| compound | space group | system | method | remark | result |
|---|---|---|---|---|---|
| outward H diffusion at Mo(100) | - | 1.3 H atoms/nm², from the most stable subsurface site within 2.15 Å of the surface to the most stable surface site | rev-vdW-DF2 | this method missed its lab check; rough, as the saddle is mainly a motion of other atoms | shift in activation energy due to zero-point vibrations -0.09 eV; rate prefactor ν at 300 °C 1.2e+13 s⁻¹ |
| reactant complex of the gas-phase protolysis MoHCp2(OH) + H2O → MoCp2(OH)2 + H2 | - | spin multiplicity 1 | ωB97M-V//ωB97X-D3(BJ) | not checked against measurements | H_rel (298 K, separated reactants as zero) -46.1 kJ mol⁻¹ |
| amorphous 3:2:1 indium-gallium-zinc oxide | - | In atom (bonded to 6 O; 2.94 Å from the defect) at interstitial H (charge -1; as H on metal; nearest metals Ga at 1.7 Å, Zn at 1.7 Å, Ga at 2.4 Å, In at 2.9 Å and In at 2.9 Å) | HSE06 on r2SCAN geometries | such values missed their lab check, which had only other elements; a learned potential made the glass; usually not the lowest form at this charge | ¹¹⁵In quadrupole coupling C_Q (eQV_zz/h) 199 MHz |
| rhombohedral YOF | R-3m | Ag on Y's site | DD-RSH-CAM | - | emission FWHM at 300 K for electron capture in charge state -1 0.75 eV |
| 3C-SiC (F-43m) with V on 6.25% of the Si sites (3.0×10²¹ cm⁻³) | - | periodic array of neutral dopants, at the undoped r2SCAN lattice, site symmetry -42m, no spin-orbit coupling | r2SCAN | not checked against measurements; another form is close in energy, and other methods may prefer it | calculated VBM-referenced mean energy of the in-gap impurity band (IB) for majority spin 1.39 eV; calculated minimum energy E_min of the impurity-derived majority-spin gap states (vs. VBM) 1.29 eV; calculated energy above Ev of the top of the majority-spin impurity band in the band gap 1.49 eV; degree of filling of the spin-majority impurity band in the forbidden gap 100 %; weight of the majority-spin in-gap impurity states on the V site 82 %; degree of localisation of the majority-spin in-gap impurity band on the atoms neighbouring V 4 % |
| amorphous 5:1:6 indium-gallium-zinc oxide | - | Ga atom (bonded to 5 O; to 4 O without the defect; 3.44 Å from the defect) at an O vacancy holding one H (charge +1; as H on metal; the missing O was bonded to 4 Zn; nearest metals Zn at 1.9 Å, Zn at 1.9 Å, Zn at 1.9 Å, Zn at 2.2 Å and Ga at 3.4 Å) | LAK on r2SCAN geometries | such values missed their lab check; a learned potential made the glass | NQCC C_Q for Ga-71 -13.5 MHz |
| NiSi | Pnma | I_i, kick-out configuration with I on the Si site, in equilibrium with 1 bar HI and 1 bar H2, provided no compound precipitates | PBEsol on rescaled r2SCAN geometries | not checked against measurements; the lowest interstitial has a host atom off its site, which may take a high barrier to reach; the small cell strains the interstitial, raising its energy | base-10 logarithm of the solid solubility of iodine at 100 °C in atoms per matrix atom -91.4; base-10 logarithm of the solid solubility of iodine at 400 °C in atoms per matrix atom -53.1; base-10 logarithm of the solid solubility of iodine at 800 °C in atoms per matrix atom -35.2 |
| CuAu-I ordered As2GaIn | P-4m2 | V_As-Be_Ga complex, In and Ga in alternate (001) planes (the real alloy is mostly random), charge 0, atom: As with 1 Be at 2.21 Å, 1 Ga at 2.46 Å and 2 In at 2.62 Å, 2.2 Å from the defect | PBEsol ΔSCF on r2SCAN geometries | such values missed their lab check; one k-point can split like atoms by about 0.3 eV | As 3d core-level binding energy shift from the defect-free crystal -0.18 eV |
| the reaction CH3CH(CH3)OH* → CH3CH(CH2)OH* + H* on Ir(111) precovered with 7.8 Cl per nm² | - | 1.03 nm² cell | harmonic transition-state theory on r2SCAN+rVV10//rev-vdW-DF2 | the same calculation in rev-vdW-DF2 missed its lab check on clean surfaces' barriers; the layer rearranges into a higher form than its reference, and a lower one may exist; the search may have missed a lower arrangement of the layer; may be too fast, as any rise to the separated fragments isn't counted | log₁₀ of the forward rate constant kf (s⁻¹) at 200 °C 2.3; log₁₀ of the forward rate constant kf (s⁻¹) at 300 °C 4.0; log₁₀ of the forward rate constant kf (s⁻¹) at 400 °C 5.2; log10 of the reactive uptake coefficient at 300 °C, excluding site blocking by the layer -7.9 |
| a-Si3N4 surface model with 4.3 NH2 sites and 4.3 NH sites per nm² | - | etch step (*N)2(*NH)Si(NH2) + HF(g) + NH3(g) → (*N)(*NH)SiF(NH2) + *NH + NH3(g) (HF breaking the Si-N back bond (to *N), with NH3 as the proton's relay), surface Si with pre-reaction bonds to N of 1.71, 1.71, 1.81 and 1.85 Å, of which the 1.81 Å one breaks, lateral cell area 1.16 nm² | RPBE//r2SCAN+rVV10 | not checked against measurements; a better way to the gas may need less; its edge-sharing tetrahedra may be unusually reactive; one patch of a glass that a learned potential made; one site of one small amorphous model; the surface is metastable, as it has a lower form | E_des of the gaseous product 0.17 eV |
| amorphous 1:1:4 indium-gallium-zinc oxide | - | O atom (bonded to 1 In and 3 Zn; 3.38 Å from the defect) at interstitial H (charge +1; as a hydroxyl; nearest metals Zn at 2.4 Å, Zn at 2.4 Å, Zn at 2.4 Å, Zn at 2.6 Å and In at 2.7 Å) | HSE06 on r2SCAN geometries | such values missed their lab check; a learned potential made the glass; includes a lasting rearrangement of the glass; the sign means little, as η is near 1 | ¹⁷O quadrupole coupling C_Q (eQV_zz/h) -1.59 MHz |
| triply charged cation [In(C3H4N2)3(H2O)3]³⁺ in water | - | octahedral, singlet, ligand bound by 3 ring N, protonated at ring N ×3; ligand, in any protonation state: imidazole | ωB97M-V/SMD//B3LYP-D4 with no outer waters | - | In–N(ring) Wiberg bond index 0.42; Wiberg index of the indium–water bond 0.28 |